Computed values

| formula | space group | theory | remark | E_f [eV/atom] |
|---|---|---|---|---|
| ScHf3C2Te2 | P3m1 | vdW-DF-cx | - | -0.96 |
| Y2Ag5Si2 | P4/mmm | SevenNet-l3i5 (machine-learned potential) | - | -0.27 |
| LaIrAg | Imma | r2SCAN+SOC | doubtful: it includes the strain energy of another functional's geometry | -0.40 |
| SnMo2S4Te2 | P3m1 | LDA | doubtful: it includes the strain energy of another functional's geometry | -0.45 |
| Fe2CoGe | P4/mmm | GGA-PBEsol | - | -0.14 |
| RhNi3Al4 | P4/mmm | PET-OMat-S (machine-learned potential) | - | -0.74 |
| FeGe2SeTe2 | Immm | GGA-PBEsol | not the ground state | 0.05 |
| Sr2MgGa2As4 | C2/m | HSE | doubtful: it includes the strain energy of another functional's geometry | -0.81 |
| Hf3Nb3Ru4Ir2 | P4/mmm | r²SCAN | - | -0.54 |
| BaAg2AlS4 | I-42m | HSE | - | -1.04 |
| VFeRhPt | Pmmm | MACE-MPA-0 (machine-learned potential) | - | -0.39 |
| Pb4Rh2Au2CN | I4/mmm | MACE-MPA-0 (machine-learned potential) | - | 0.36 |
| FeNi6Sb | P4/mmm | PET-OMat-S (machine-learned potential) | - | -0.09 |
| C28H24N2O4S4 | P-1 | BLYP+D3 | doubtful: it includes the strain energy of another functional's geometry | -0.19 |
| HfCu4Zn | F-43m | SCAN | doubtful: it includes the strain energy of another functional's geometry | -0.19 |
| WSn3S2Se6 | P3m1 | revTPSS | doubtful: it includes the strain energy of another functional's geometry | -0.34 |